According to DFT (LDA), neutral V_Se in NaCrSe2 (P-3m1, No. 164) (36-atom cell, from the pure elements) (remark: doubtful: it includes the strain energy of another functional's geometry) has a ΔEf of 3.1 eV.
At the SevenNet-0 (machine-learned potential) level, Ce2Cu2O2TeS (Imma, No. 74) shows a formation energy from the elements of -1.9 eV atom⁻¹.
According to DFT (r2SCAN), Mn3ReO6 (P2_1/c, No. 14) (remark: not the ground state; doubtful) has a formation energy from the elements of -1.8 eV atom⁻¹.
At the r²SCAN+D3(BJ)-ATM level, neutral V_Mo in TaW2Mo (P4mm, No. 99) (32-atom cell) shows an average DOS within approximately ±0.4 eV of the Fermi level of 0.530 states/eV per atom.